First-principles data

Mo(110), with half a layer of O in threefold hollows (2×1), F atom (bonded to 2 Mo of the surface; one of 2 alike) of reacted SF6 (split into F3S (on O) and 3 × F (on Mo)), coverage 0.89 per nm² | r2SCAN ΔSCF on r2SCAN+rVV10 geometries (remark: not checked against measurements; other products may be lower) | BE(F 1s) + Φ(adsorbate-free surface) − BE(F 1s, F bonded to S in SF$_{6}$ gas) -5.81 eV | F 1s binding-energy shift excluding final-state relaxation, relative to F bound to S in gaseous SF$_{6}$ and aligned to the vacuum level by adding the adsorbate-free work function -1.73 eV | core-hole screening part of the F 1s CLS relative to F bonded to S in an isolated SF$_{6}$ molecule, with the pre-adsorption surface work function added to the binding energy -4.08 eV
Ru(0001) with one hcp-bound O atom per four top-layer Ru atoms (2×2 periodicity), F atom (bonded to Ta; one of 4 alike) of intact adsorbed TaF5, adsorbate coverage of 0.99 per nm² | RPBE ΔSCF on r2SCAN+rVV10 geometries (remark: not checked against measurements) | F 1s binding energy shift relative to F bonded to Ta in gas-phase TaF$_{5}$ (1.84 Å from its heavy neighbor), with the adsorbate-free surface's work function added -3.73 eV
OH-terminated amorphous Al$_{2}$O$_{3}$ (7.2 OH nm⁻²), F atom (in ClF; bonded to Cl) of reacted ClF3 (split into ClFO (with O from the slab, with no bond to the surface) and 2 × F (on Al)), adsorbate coverage of 0.90 per nm² | HSE06 ΔSCF on r2SCAN+rVV10 geometries (remark: not checked against measurements; one small patch, and a learned potential made the glass; the surface is metastable, as it has a lower form; other products may be lower; less sure, as electrons probably drifted into a level that the hole pulls down) | F 1s CLS w.r.t. site-averaged Cl-bound F in ClF$_{3}$(g) -2.26 eV
bixbyite In$_{2}$O$_{3}$ in #206, Ga on the In site adjacent to interstitial F, charge -1, on the In site with 6 O at 2.18 Å, atom: F with 4 In at 2.19 to 2.56 Å and 6 O at 2.44 to 2.62 Å, part of the defect | HSE06 ΔSCF on r2SCAN geometries (remark: such values missed their lab check, which had only other elements) | F 1s XPS chemical shift vs. F on the O site (q = +1) -2.10 eV
amorphous Si$_{3}$N$_{4}$ with NH$_{2}$ and NH surface densities of 4.3 and 4.3 nm⁻², respectively, F atom (in F5Mo; bonded to Mo; F-Mo 1.88 Å; one of 4 alike) of reacted MoF6 (split into F5Mo (on N) and F (on Si)), adsorbate coverage of 0.86 per nm² | PBEsol ΔSCF on r2SCAN+rVV10 geometries (remark: not checked against measurements; one small patch, and a learned potential made the glass; the surface is metastable, as it has a lower form; other products may be lower) | ΔBE(F 1s) vs. F bonded to Mo in MoF$_{6}$(g) -4.31 eV
bare anatase TiO2(101), F atom (in F5Mo; bonded to Mo; F-Mo 1.85 Å) of reacted MoF6 (split into F5Mo (on O and Ti) and F (on Ti)), coverage 0.86 per nm² | r2SCAN ΔSCF on r2SCAN+rVV10 geometries (remark: not checked against measurements; other products may be lower) | ΔBE(F 1s) vs. F bonded to Mo in MoF$_{6}$(g) -2.82 eV | F 1s BE shift, initial-state part (reference: F bonded to Mo in gas-phase MoF$_{6}$) -1.32 eV | final-state component ΔE$_{final}$ of the F 1s shift from F bonded to Mo in MoF$_{6}$ gas -1.50 eV
bare monoclinic HfO2(-111), F atom (in F5Mo; bonded to Mo, and to Hf of the surface; one of 2 alike) of the adsorbed product of the step MoF6 → MoF5* + F*, coverage 0.76 per nm² | PBEsol ΔSCF on r2SCAN+rVV10 geometries (remark: not checked against measurements; the product may have lower forms) | ΔBE(F 1s) vs. F bonded to Mo in MoF$_{6}$(g) -2.89 eV
bare NiSi(010), in the setting Pnma, whose b is the shortest axis, F atom (in CF; bonded to C) of reacted CF2 (split into CF (on Ni and Si) and F (on Si)), coverage 0.89 per nm² | PBEsol ΔSCF on r2SCAN+rVV10 geometries (remark: not checked against measurements; the thin slab distorts; the surface is metastable, as it has a lower form; other products may be lower) | BE(F 1s) + Φ(adsorbate-free surface) − BE(F 1s, F bonded to C in CF$_{2}$ gas) -5.61 eV
trimethylsilylated α-cristobalite SiO$_{2}$(101) (2.4 OSiMe3/nm², 2.4 OH/nm²), F atom (in C5H2F6O2; bonded to C; one of 6 alike) of reacted hexafluoroacetylacetone (enol) (turned into C6H5F6O2 (with CH3 from the slab, on Si)), adsorbate coverage of 0.61 per nm² | r2SCAN ΔSCF on r2SCAN+rVV10 geometries (remark: not checked against measurements; one of several forms of this termination; other products may be lower) | ΔE$_{B}$(F 1s) vs. Hhfac(g) (F bound to C, 1.34 Å from its heavy neighbor) -1.41 eV | initial-state part of the F 1s shift (relative to F bonded to C in gaseous Hhfac, 1.34 Å from its heavy neighbour) -1.04 eV | final-state (screening) part of the F 1s shift (relative to F bonded to C in gaseous Hhfac, 1.34 Å from its heavy neighbour) -0.37 eV
ordered Hf$_{0.5}$Zr$_{0.5}$O$_{2}$ in #7, F on the O site adjacent to Ga on the Hf site, polar orthorhombic phase, Hf and Zr in alternate (001) planes, charge 0, on the O site with 2 Hf at 2.04 to 2.13 Å and 1 Zr at 2.17 Å, atom: F with 1 Hf at 2.07 Å, 1 Zr at 2.21 Å, 1 Ga at 2.42 Å and 3 O at 2.47 to 2.66 Å, part of the defect | HSE06 ΔSCF on r2SCAN geometries (remark: such values missed their lab check, which had only other elements) | F 1s XPS chemical shift vs. F on the O site (q = +1) -0.62 eV
clean TiN(100) slab, F atom (in F5Mo; bonded to Mo) of the adsorbed product of the step MoF6 → MoF5* + F*, adsorbate coverage of 0.86 per nm² | r2SCAN ΔSCF on r2SCAN+rVV10 geometries (remark: not checked against measurements; the program warned about the relaxation's electronic state; may be in another magnetic state; the product may have lower forms; may include a change of magnetic state) | BE(F 1s) + Φ(adsorbate-free surface) − BE(F 1s, F bonded to Mo in MoF$_{6}$ gas) -7.88 eV | core-hole screening part of the F 1s CLS relative to F bonded to Mo in an isolated MoF$_{6}$ molecule, with the pre-adsorption surface work function added to the binding energy -3.49 eV
clean monoclinic ZrO$_{2}$(-111) surface, F atom (in C4F4; bonded to C; F-C 1.35 Å; one of 2 alike) of reacted hexafluorobutadiene (split into C4F4 (on O and Zr) and 2 × F (on Zr)), adsorbate coverage of 0.75 per nm² | HSE06 ΔSCF on r2SCAN+rVV10 geometries (remark: not checked against measurements; other products may be lower) | F 1s binding energy shift vs. C-bonded F in gaseous C$_{4}$F$_{6}$ (F–C bond length 1.35 Å) -1.64 eV
bare (001) surface of C54-TiSi$_{2}$, F atom (bonded to C; F-C 1.35 Å; one of 2 alike) of intact adsorbed hexafluorobutadiene, adsorbate coverage of 0.64 per nm² | PBEsol ΔSCF on r2SCAN+rVV10 geometries (remark: not checked against measurements; the thin slab distorts; the surface is metastable, as it has a lower form; at best metastable, as a reacted form is lower) | F 1s binding energy shift relative to F bonded to C in gas-phase C$_{4}$F$_{6}$ (1.31 Å from its heavy neighbor), with the adsorbate-free surface's work function added -3.74 eV
AlN(10-10) fully covered with Al-NH$_{2}$ and N-H groups (one NH$_{2}$ per top Al, one H per top N), F atom (in F5W; bonded to W) of the adsorbed product of the step N-H* + WF6 → N-WF5* + HF, adsorbate coverage of 1.08 per nm² | r2SCAN ΔSCF on r2SCAN+rVV10 geometries (remark: not checked against measurements; the product may have lower forms) | ΔBE(F 1s) vs. F bonded to W in WF$_{6}$(g) -6.07 eV | F 1s BE shift, initial-state part (reference: F bonded to W in gas-phase WF$_{6}$) -4.89 eV | final-state component ΔE$_{final}$ of the F 1s shift from F bonded to W in WF$_{6}$ gas -1.18 eV
alpha-Ge, single vacancy adjacent to interstitial F, at the measured lattice, charge +1, atom: F with 1 Ge at 1.84 Å, part of the defect | HSE06 ΔSCF on r2SCAN geometries (remark: such values missed their lab check, which had only other elements; one k-point can split like atoms by about 0.3 eV; less sure, as charge may have moved towards the hole) | F 1s XPS chemical shift vs. interstitial F (q = -1) 2.41 eV
clean MgO(100) slab, F atom (bonded to 2 Mg of the surface) of reacted F2 (split into 2 × F (on Mg)), adsorbate coverage of 0.71 per nm² | HSE06 ΔSCF on r2SCAN+rVV10 geometries (remark: not checked against measurements; other products may be lower) | F 1s core-electron binding energy shift (ΔCEBE) relative to F bound to F in an isolated F$_{2}$ molecule -8.98 eV